Cd₃HgS₄ (space group No. 8) | GGA-PBEsol | density: 5.560 g/cm³ | mean distance to the nearest neighbour: 2.523 Å | lattice constant a: 15.24 Å | lattice constant b: 4.134 Å | lattice constant c: 7.151 Å | β of the conventional cell: 118.0 °
TiHfMoSi6 (space group P2) | r2SCAN meta-GGA | density: 6.286 g/cm³ | mean distance to the nearest neighbour: 2.551 Å | lattice constant a: 4.750 Å | lattice constant b: 6.572 Å | lattice constant c: 4.766 Å | β of the conventional cell: 119.4 °
Ti2PSn (space group P63/mmc) | GGA-PBEsol | density: 5.824 g/cm³ | mean distance to the nearest neighbour: 2.509 Å | lattice constant a: 3.444 Å | lattice constant c: 13.63 Å | mean distance from the P site to its 6 nearest neighbours: 2.383 Å
CdHgSe₂ (space group No. 156) | GGA-PBEsol | density: 6.823 g/cm³ | mean distance to the nearest neighbour: 2.647 Å | lattice constant a: 4.329 Å | lattice constant c: 7.062 Å | mean distance from the Se site to its 4 nearest neighbours: 2.650 Å